First-principles data

According to DFT (PBEsol), ZnTaVO6 [Cm] (remark: doubtful: the cell and its end members may not have kept one structure) has an energy of mixing ΔE_mix (reference states: ZnV2O6 and ZnTa2O6, both in space group C2/m) of 8.598 meV per atom.